{"formula": "CuSn8Sb", "sg": "C222, no. 21", "case": "in the AuSn8Sb lattice", "xc": "DFT (PBEsol)", "remark": "doubtful", "D(E) averaged from about 0.2 eV below to about 0.2 eV above E_F [states/eV per atom]": 0.545}